| Formula | Case | Theory | Remark | Result |
|---|---|---|---|---|
| substitutional Sc at the Al site 2.2 Å below the Al/Ir-terminated IrAl(110) surface | - | BEEF-vdW on rescaled rev-vdW-DF2 geometries | the same calculation in rev-vdW-DF2 missed its lab check on pure metals | substitutional energy of Sc at the Al site (μ_Sc and μ_Al from the pure solids) -0.05 eV; energy of segregation from the corresponding site 4.4 Å deep to this site (negative if favorable) -0.01 eV |
| Sb in place of one Ni atom 3.3 Å below the Ni/Si-terminated NiSi(010) surface | axes b < a < c | BEEF-vdW on rescaled rev-vdW-DF2 geometries | the same calculation in rev-vdW-DF2 missed its lab check on pure metals; metastable, as a structure with a displaced host atom lies over 1 eV lower | Sb_Ni defect formation energy with chemical potentials from gas-phase SbH3 minus 3/2 H2 for Sb and the ferromagnetic elemental solid for Ni 2.91 eV; energy of segregation from the corresponding site 5.0 Å deep to this site (negative if favorable) -0.17 eV |